First-principles data

r2SCAN+rVV10 gives RuLiRb2Br6 in C2/m a Rb 4p orbital occupancy per atom of 6.0, an occupied Rb 4p band centre relative to the VBM of -10.52 eV, a Ru 4d orbital occupancy per atom of 6.8, an occupied Ru 4d band centre relative to the VBM of -2.24 eV, a Br 4p orbital occupancy per atom of 5.5 and an occupied Br 4p band centre relative to the VBM of -2.74 eV.
r2SCAN meta-GGA gives Al2GaZnAg in P2_1/m an Ag 4d orbital occupancy per atom of 9.8, a DOS-weighted average of E − E_F over occupied Ag 4d states of -5.74 eV, a Zn 3d orbital occupancy per atom of 10, a DOS-weighted average of E − E_F over occupied Zn 3d states of -7.81 eV, a Ga 4s orbital occupancy per atom of 1.2 and a DOS-weighted average of E − E_F over occupied Ga 4s states of -5.90 eV.
r2SCAN+U predicts that Ce4AmO9 in Imm2 has an Am 5f orbital occupancy per atom of 6.2, a DOS-weighted average of E − E_F over occupied Am 5f states of -1.04 eV, an O 2p orbital occupancy per atom of 4.7 and a DOS-weighted average of E − E_F over occupied O 2p states of -3.83 eV.
r2SCAN meta-GGA predicts that AgCuBaGe2 in I-4m2 has a Ba 5p orbital occupancy per atom of 6.0, a DOS-weighted average of E − E_F over occupied Ba 5p states of -13.18 eV, a Cu 3d orbital occupancy per atom of 9.8, a DOS-weighted average of E − E_F over occupied Cu 3d states of -2.77 eV, an Ag 4d orbital occupancy per atom of 9.8 and a DOS-weighted average of E − E_F over occupied Ag 4d states of -5.16 eV.
r2SCAN+rVV10 gives PtY2Te in R-3m an Y 4d orbital occupancy per atom of 2.0, a DOS-weighted average of E − E_F over occupied Y 4d states of -2.90 eV, a Pt 5d orbital occupancy per atom of 9.0, a DOS-weighted average of E − E_F over occupied Pt 5d states of -3.71 eV, a Te 5s orbital occupancy per atom of 1.7 and a DOS-weighted average of E − E_F over occupied Te 5s states of -11.90 eV.
r2SCAN+U predicts that MoV2RbO8 in P-1 has a Rb 4p orbital occupancy per atom of 6.0, an occupied Rb 4p band centre relative to the VBM of -9.32 eV, a V 3d orbital occupancy per atom of 2.9, an occupied V 3d band centre relative to the VBM of -4.12 eV, a Mo 4d orbital occupancy per atom of 3.4 and an occupied Mo 4d band centre relative to the VBM of -4.87 eV.
r2SCAN meta-GGA predicts that Ag2RhF5 in Cmcm has an Ag 4d orbital occupancy per atom of 9.9, an occupied Ag 4d band centre relative to the VBM of -1.41 eV, a Rh 4d orbital occupancy per atom of 7.0, an occupied Rh 4d band centre relative to the VBM of -2.01 eV, a F 2p orbital occupancy per atom of 5.6 and an occupied F 2p band centre relative to the VBM of -4.66 eV.
r2SCAN meta-GGA gives Ru5CoZr2B2 in P4/mbm a Zr 4d orbital occupancy per atom of 2.9, a DOS-weighted average of E − E_F over occupied Zr 4d states of -2.87 eV, a Co 3d orbital occupancy per atom of 7.4, a DOS-weighted average of E − E_F over occupied Co 3d states of -3.42 eV, a Ru 4d orbital occupancy per atom of 7.3 and a DOS-weighted average of E − E_F over occupied Ru 4d states of -2.76 eV.
r2SCAN meta-GGA gives AlInSrF6 in P312 an In 5s orbital occupancy per atom of 1.9, an occupied In 5s band centre relative to the VBM of -0.88 eV, an In 5p orbital occupancy per atom of 0.3, an occupied In 5p band centre relative to the VBM of -3.96 eV, an Al 3p orbital occupancy per atom of 0.5 and an occupied Al 3p band centre relative to the VBM of -4.88 eV.
r2SCAN+rVV10 gives orthorhombic AgCsCl2 a Cs 5p orbital occupancy per atom of 6.0, an occupied Cs 5p band centre relative to the VBM of -7.53 eV, an Ag 4d orbital occupancy per atom of 9.9, an occupied Ag 4d band centre relative to the VBM of -2.02 eV, a Cl 3p orbital occupancy per atom of 5.7 and an occupied Cl 3p band centre relative to the VBM of -2.58 eV.
r2SCAN meta-GGA predicts that MnIrGa in P-62m has a Mn 3d orbital occupancy per atom of 5.5, a DOS-weighted average of E − E_F over occupied Mn 3d states of -2.94 eV, an Ir 5d orbital occupancy per atom of 8.1, a DOS-weighted average of E − E_F over occupied Ir 5d states of -2.93 eV, a Ga 4s orbital occupancy per atom of 1.2 and a DOS-weighted average of E − E_F over occupied Ga 4s states of -7.18 eV.
r2SCAN meta-GGA gives Al5P3Se3 in Pmm2 an Al 3p orbital occupancy per atom of 1.7, a P 3p orbital occupancy per atom of 4.0, an occupied P 3p band centre relative to the VBM of -3.43 eV, a Se 4p orbital occupancy per atom of 4.6 and an occupied Se 4p band centre relative to the VBM of -3.04 eV.